Zr(NMe2)4 adsorbed on fluorinated α-Al2O3(0001), with 15.3 bridging F per nm², coverage 0.73 per nm², intact
functional: r2SCAN+rVV10
E_def(surface): 0.00 eV
adsorbate preparation energy: 0.10 eV
interaction energy of adsorbate and substrate frozen in their adsorbed geometries: -0.68 eV
nonlocal dispersion contribution to the adsorption energy: -0.58 eV

tricarbonyl(1,3-cyclohexadiene)ruthenium adsorbed on Ru(0001), with a full layer of H in fcc hollows, coverage 0.99 per nm², intact
functional: r2SCAN+rVV10
E_def(surface): 0.00 eV
adsorbate preparation energy: 0.01 eV
interaction energy of adsorbate and substrate frozen in their adsorbed geometries: -0.67 eV
nonlocal dispersion contribution to the adsorption energy: -0.54 eV

BuPO3H2 adsorbed on Si(100)-(2×1), with one H on each dimer atom, coverage 0.42 per nm², intact
functional: r2SCAN+rVV10
E_def(surface): 0.04 eV
adsorbate preparation energy: 0.02 eV
interaction energy of adsorbate and substrate frozen in their adsorbed geometries: -0.73 eV
nonlocal dispersion contribution to the adsorption energy: -0.39 eV

SiH2(NHtBu)2 adsorbed on hydroxylated monoclinic ZrO2(-111), with 4.5 bridging OH per nm², coverage 0.75 per nm², intact
functional: r2SCAN+rVV10
remark: a bond of the surface opens
E_def(surface): 1.04 eV
adsorbate preparation energy: 1.94 eV
interaction energy of adsorbate and substrate frozen in their adsorbed geometries: -4.83 eV
nonlocal dispersion contribution to the adsorption energy: -0.85 eV

CoCp2 adsorbed on TiN(111), with a full layer of NH in the places of the next N, coverage 1.08 per nm², intact
functional: r2SCAN+rVV10
remark: an idealized termination
E_def(surface): 0.02 eV
adsorbate preparation energy: 0.00 eV
interaction energy of adsorbate and substrate frozen in their adsorbed geometries: -0.61 eV
nonlocal dispersion contribution to the adsorption energy: -0.46 eV

ZrCp(NMe2)3 adsorbed on chlorinated monoclinic HfO2(-111), with 2.3 terminal Cl and 6.9 bridging Cl per nm², coverage 0.76 per nm², intact
functional: r2SCAN+rVV10
E_def(surface): 0.01 eV
adsorbate preparation energy: 0.02 eV
interaction energy of adsorbate and substrate frozen in their adsorbed geometries: -0.74 eV
nonlocal dispersion contribution to the adsorption energy: -0.59 eV

XeF2 adsorbed on amorphous SiO2 with 4.1 OH per nm², coverage 0.69 per nm², intact
functional: r2SCAN+rVV10
remark: one small patch, and a learned potential made the glass; the surface is metastable, as it has a lower form; at best metastable, as a reacted form is lower in r2SCAN+rVV10
E_def(surface): 0.06 eV
adsorbate preparation energy: 0.02 eV
interaction energy of adsorbate and substrate frozen in their adsorbed geometries: -0.77 eV
nonlocal dispersion contribution to the adsorption energy: -0.26 eV
change in zero-point energy upon adsorption: 0.02 eV
top harmonic vibrational wavenumber of the adsorbate: 546 1/cm

SiCl₄ adsorbed on the bare (111) facet of Pd, coverage 0.95 per nm², intact
functional: r2SCAN+rVV10
remark: at best metastable, as a reacted form is lower in r2SCAN+rVV10
E_def(surface): 0.05 eV
adsorbate preparation energy: 2.50 eV
interaction energy of adsorbate and substrate frozen in their adsorbed geometries: -3.46 eV
nonlocal dispersion contribution to the adsorption energy: -0.64 eV
change in zero-point energy upon adsorption: -0.02 eV
top harmonic vibrational wavenumber of the adsorbate: 504 1/cm

SiMe3(OH) adsorbed on bare Cu(111), coverage 1.14 per nm², intact
functional: r2SCAN+rVV10
E_def(surface): 0.04 eV
adsorbate preparation energy: 0.04 eV
interaction energy of adsorbate and substrate frozen in their adsorbed geometries: -0.82 eV
nonlocal dispersion contribution to the adsorption energy: -0.39 eV

aniline adsorbed on bare C54-TiSi2(001), coverage 0.64 per nm², intact
functional: r2SCAN+rVV10
remark: the thin slab distorts; the surface is metastable, as it has a lower form; a bond of the surface opens
E_def(surface): 0.19 eV
adsorbate preparation energy: 0.05 eV
interaction energy of adsorbate and substrate frozen in their adsorbed geometries: -1.99 eV
nonlocal dispersion contribution to the adsorption energy: -0.48 eV

MoF₆ on the bare (101) surface of anatase TiO₂, coverage 0.86 per nm², intact
functional: r2SCAN+rVV10
remark: at best metastable, as a reacted form is lower in r2SCAN+rVV10
E_def(surface): 1.10 eV
adsorbate preparation energy: 1.99 eV
interaction energy of adsorbate and substrate frozen in their adsorbed geometries: -3.74 eV
nonlocal dispersion contribution to the adsorption energy: -0.40 eV

SiMe3(NHSiMe3) adsorbed on hydroxylated wurtzite ZnO(10-10), with 3.0 terminal OH, 3.0 bridging OH and 3.0 H2O per nm², coverage 0.75 per nm², intact
functional: r2SCAN+rVV10
E_def(surface): 0.05 eV
adsorbate preparation energy: 0.04 eV
interaction energy of adsorbate and substrate frozen in their adsorbed geometries: -1.06 eV
nonlocal dispersion contribution to the adsorption energy: -0.53 eV

(2,4-dimethylpentadienyl)(ethylcyclopentadienyl)ruthenium adsorbed on Mo(110), with half a layer of O in threefold hollows (2×1), coverage 0.89 per nm², intact
functional: r2SCAN+rVV10
E_def(surface): 0.04 eV
adsorbate preparation energy: 0.13 eV
interaction energy of adsorbate and substrate frozen in their adsorbed geometries: -1.41 eV
nonlocal dispersion contribution to the adsorption energy: -0.90 eV

AlCl₃ at the mono-Cl-terminated Ge(111) surface, one Cl per topmost Ge, coverage 0.80 per nm², intact
functional: r2SCAN+rVV10
E_def(surface): 0.06 eV
adsorbate preparation energy: 0.09 eV
interaction energy of adsorbate and substrate frozen in their adsorbed geometries: -0.52 eV
nonlocal dispersion contribution to the adsorption energy: -0.24 eV
change in zero-point energy upon adsorption: 0.01 eV
top harmonic vibrational wavenumber of the adsorbate: 598 1/cm

HBr/α-MoO₃(010) adsorption system, bare surface, coverage 0.77 per nm², intact
functional: r2SCAN+rVV10
E_def(surface): 0.01 eV
adsorbate preparation energy: 0.00 eV
interaction energy of adsorbate and substrate frozen in their adsorbed geometries: -0.20 eV
nonlocal dispersion contribution to the adsorption energy: -0.13 eV
change in zero-point energy upon adsorption: 0.02 eV
top harmonic vibrational wavenumber of the adsorbate: 2619 1/cm

SiH₄ on Pt(111) precovered with 0.25 ML O in fcc sites, (2×2) cell, coverage 0.94 per nm², intact
functional: r2SCAN+rVV10
remark: at best metastable, as a reacted form is lower in r2SCAN+rVV10
E_def(surface): 0.00 eV
adsorbate preparation energy: 0.00 eV
interaction energy of adsorbate and substrate frozen in their adsorbed geometries: -0.32 eV
nonlocal dispersion contribution to the adsorption energy: -0.21 eV
change in zero-point energy upon adsorption: 0.02 eV
top harmonic vibrational wavenumber of the adsorbate: 2222 1/cm

HfI4 adsorbed on Co(0001), with a full layer of H in fcc hollows, coverage 1.19 per nm², intact
functional: r2SCAN+rVV10
E_def(surface): 0.01 eV
adsorbate preparation energy: 0.00 eV
interaction energy of adsorbate and substrate frozen in their adsorbed geometries: -0.67 eV
nonlocal dispersion contribution to the adsorption energy: -0.57 eV
change in zero-point energy upon adsorption: 0.00 eV
top harmonic vibrational wavenumber of the adsorbate: 218 1/cm

atomic H adsorbed on bare Si0.5Ge0.5(100), with buckled dimers (p(2×2)), coverage 0.82 per nm²
functional: r2SCAN+rVV10
remark: one random arrangement of the alloy
E_def(surface): 0.64 eV
interaction energy of adsorbate and substrate frozen in their adsorbed geometries: -3.74 eV
nonlocal dispersion contribution to the adsorption energy: -0.02 eV
change in zero-point energy upon adsorption: 0.20 eV
top harmonic vibrational wavenumber of the adsorbate: 2119 1/cm

PH3 adsorbed on bare CoSi2(111), ending in a Si-Co-Si trilayer, coverage 0.91 per nm², intact
functional: r2SCAN+rVV10
E_def(surface): 0.25 eV
adsorbate preparation energy: 0.06 eV
interaction energy of adsorbate and substrate frozen in their adsorbed geometries: -2.06 eV
nonlocal dispersion contribution to the adsorption energy: -0.22 eV
change in zero-point energy upon adsorption: 0.12 eV
top harmonic vibrational wavenumber of the adsorbate: 2381 1/cm

Hf(OMe)4 adsorbed on amorphous Si3N4 with 4.3 NH2 and 4.3 NH per nm², coverage 0.86 per nm², intact
functional: r2SCAN+rVV10
remark: one small patch, and a learned potential made the glass; the surface is metastable, as it has a lower form
E_def(surface): 1.48 eV
adsorbate preparation energy: 2.35 eV
interaction energy of adsorbate and substrate frozen in their adsorbed geometries: -6.08 eV
nonlocal dispersion contribution to the adsorption energy: -0.74 eV

SiI4 adsorbed on bare NiSi(010), in the setting Pnma, whose b is the shortest axis, coverage 0.89 per nm², intact
functional: r2SCAN+rVV10
remark: partly dissociated, with a bond stretched by over 18%; the thin slab distorts; the surface is metastable, as it has a lower form; at best metastable, as a reacted form is lower in r2SCAN+rVV10
E_def(surface): 0.31 eV
adsorbate preparation energy: 3.18 eV
interaction energy of adsorbate and substrate frozen in their adsorbed geometries: -6.28 eV
nonlocal dispersion contribution to the adsorption energy: -0.83 eV
change in zero-point energy upon adsorption: -0.01 eV
top harmonic vibrational wavenumber of the adsorbate: 415 1/cm

tricarbonyl(1,3-cyclohexadiene)ruthenium adsorbed on bare Cu2O(111), coverage 0.81 per nm², intact
functional: r2SCAN+rVV10
remark: a bond of the surface opens
E_def(surface): 3.04 eV
adsorbate preparation energy: 2.44 eV
interaction energy of adsorbate and substrate frozen in their adsorbed geometries: -7.21 eV
nonlocal dispersion contribution to the adsorption energy: -0.80 eV

SiMe4 adsorbed on bare NiAl(110), coverage 1.08 per nm², intact
functional: r2SCAN+rVV10
E_def(surface): 0.00 eV
adsorbate preparation energy: 0.00 eV
interaction energy of adsorbate and substrate frozen in their adsorbed geometries: -0.35 eV
nonlocal dispersion contribution to the adsorption energy: -0.27 eV

atomic N adsorbed on bare GaN(10-10), coverage 1.01 per nm²
functional: r2SCAN+rVV10
remark: at best metastable, as a reacted form is lower in r2SCAN+rVV10; a bond of the surface opens
E_def(surface): 5.09 eV
interaction energy of adsorbate and substrate frozen in their adsorbed geometries: -7.45 eV
nonlocal dispersion contribution to the adsorption energy: -0.08 eV
change in zero-point energy upon adsorption: 0.11 eV
top harmonic vibrational wavenumber of the adsorbate: 1232 1/cm

Hf(NEtMe)4 adsorbed on 4H-SiC(0001), with one H on each top Si atom, coverage 0.64 per nm², intact
functional: r2SCAN+rVV10
E_def(surface): 0.00 eV
adsorbate preparation energy: 0.03 eV
interaction energy of adsorbate and substrate frozen in their adsorbed geometries: -0.63 eV
nonlocal dispersion contribution to the adsorption energy: -0.56 eV